{"formula": "Ni(iPr-amd)2 adsorbed on Si-terminated NiSi2(111)", "case": "iPr-amd: N,N'-diisopropylacetamidinate", "xc": "rev-vdW-DF2", "ZPE change on adsorption [eV]": 0.04, "net atoms-in-molecules (AIM) charge of the adsorbate [e]": -1.20, "change in work function due to adsorption of one adsorbate per 1.54 nm² [eV]": -1.35, "highest harmonic wavenumber of the adsorbate [cm⁻¹]": 3100}
{"formula": "bulk ZnO (P63mc) in which hydrogen occupies 6.25% of the oxygen positions (impurity density 2.6×10²¹ cm⁻³)", "case": "neutral impurities periodically arranged on sites of 3m symmetry, undoped crystal's r2SCAN cell dimensions, no spin-orbit interaction", "xc": "HSE06 on r2SCAN geometries", "remark": "this method missed its lab check; another form is close in energy, and other methods may prefer it", "calculated Δ(EC − EV) of the pristine host with the same density n of jellium-compensated electrons [eV]": -0.273, "optical bandgap increase of the undoped host with as many excess electrons in a homogeneous neutralizing background [eV]": 1.819, "conductivity effective mass of the undoped host with an equal electron concentration in jellium [m₀]": 0.531, "unscreened plasma frequency of the undoped host with the same number of electrons in a jellium background [eV]": 2.62}
{"formula": "second intermediate in the aqueous cleavage of the Si-O bond of Si(OH)2-O in the ring Si(OH)2O(Si(OH)2O)3 (a cluster model of SiO2) by water", "case": "3 further explicit waters, in pure water, associative path; at this point: adduct", "xc": "ωB97M-V/SMD//B3LYP-D4", "Si–O(leaving group) Wiberg bond index": 0.53, "IAO charge on the central Si atom [e]": 1.88, "IAO charge q(O) of the leaving atom [e]": -1.03}
{"formula": "a-InGaZnO (In:Ga:Zn = 1:1:4)", "case": "O atom (bonded to 4 Zn; 3.29 Å from the defect) at interstitial H (charge -1; as H on metal; nearest metals Zn at 1.7 Å, In at 1.9 Å, Zn at 2.5 Å, In at 2.9 Å and Zn at 3.2 Å)", "xc": "HSE06 on r2SCAN geometries", "remark": "such values missed their lab check; a learned potential made the glass; usually not the lowest form at this charge", "NQCC C_Q for ¹⁷O [MHz]": -1.18}
{"formula": "Cu on Ta's site in amorphous Ta4N5", "case": "mean over sites", "xc": "PBEsol on r2SCAN geometries", "remark": "not checked against measurements; a learned potential made the glass; some hops differ from the host atom's; only 1 site gave a value; sites were chosen for an easy hop of the host's atom", "activation energy of the vacancy hop relative to that of Ta itself (difference in barriers minus vacancy binding) [eV]": -0.05}
{"formula": "wurtzite ZnO", "sg": "P63mc", "case": "interstitial N, charge +1, Cs symmetry, atom: the defect's N, with 1 O and 2 Zn as neighbours", "xc": "r2SCAN", "Einstein wavenumber ν̃_E in the stiffest direction with the remaining atoms held fixed [cm⁻¹]": 1048, "middle principal Einstein frequency of the atom with the rest of the lattice held fixed [cm⁻¹]": 440, "lowest vibrational wavenumber from the single-atom partial Hessian (all other atoms frozen) [cm⁻¹]": 191}
{"formula": "amorphous In-Ga mixed oxide with a molar In-to-Ga ratio of 1:5", "case": "O atom (neighbours Ga at 1.89 Å (which has 3 O), Ga at 1.91 Å (4 O), Ga at 2.04 Å (5 O); 2.72 Å from the defect) at an O vacancy holding one H (charge 0; as H on metal; the missing O was bonded to 3 Ga; nearest metals Ga at 1.8 Å, Ga at 2.0 Å, Ga at 2.7 Å, Ga at 3.1 Å and Ga at 3.4 Å)", "xc": "HSE06 on r2SCAN geometries", "remark": "a learned potential made the glass; this form is never the stable one in HSE06", "s-channel spin population in the atom's projector augmented-wave sphere [electrons]": 0.011, "α minus β p-electron population in the atom's PAW sphere [electrons]": 0.057}
{"formula": "amorphous In-Ga-Zn oxide (In:Ga:Zn = 3:1:1)", "case": "O atom (bonded to 4 In; 2.92 Å from the defect) at interstitial H (charge -1; as a hydroxyl; nearest metals Zn at 2.5 Å, Ga at 2.5 Å, Zn at 2.5 Å, In at 2.6 Å and In at 2.8 Å)", "xc": "r2SCAN", "remark": "such values missed their lab check; a learned potential made the glass; it may ionize in a larger cell; metals trap two of the electrons, and in HSE06 such forms are almost never as stable as charge +1; includes a lasting rearrangement of the glass", "NQCC C_Q for ¹⁷O [MHz]": 3.96, "asymmetry ηQ of the quadrupole coupling tensor": 0.45}
{"formula": "[Pd(C3H4N2)(OH)(H2O)2]+ in water", "case": "square planar, singlet, ligand bound by 1 ring N, protonated at ring N; ligand, in any protonation state: imidazole", "xc": "B3LYP-D4/C-PCM with 12 explicit outer waters", "mean length of the bonds between Pd and the ligand's endocyclic N [Å]": 1.988, "average Pd–OH bond length [Å]": 1.996, "mean Pd–O(aqua) distance [Å]": 2.083, "number of hydrogen bonds donated to outer-sphere water molecules": 6, "number of H-bonds accepted from outer-shell waters": 4}
{"formula": "a-InGaZnO4 containing one V_O (cooling rate = 3 K/ps)", "case": "N = 168 atoms, sample 4, EF − E_CBM = 0, with respect to ½O2", "xc": "r2SCAN", "remark": "a learned potential made the glass; not checked against measurements", "E_f + Em (lowest formation energy, long-range migration barrier), q = +2 [eV]": 3.80}
{"formula": "reaction MoCpN* → MoN* + (Cp)* on Mo(111)", "xc": "RPBE//rev-vdW-DF2", "remark": "this method puts whole depositions too far uphill", "reaction energy with each species adsorbed separately [eV]": 0.49}
{"formula": "cyclo-CH2CH2CH2CH2CH2 adsorption structure on CoAl(110) with Al/Co surface termination", "xc": "detailed balance with unit sticking on rev-vdW-DF2", "remark": "this method missed its lab check on binding energies", "common logarithm of the desorption rate coefficient k_des in s⁻¹ at 200 °C": 10.8, "common logarithm of the desorption rate coefficient k_des in s⁻¹ at 300 °C": 11.8, "common logarithm of the desorption rate coefficient k_des in s⁻¹ at 400 °C": 12.4}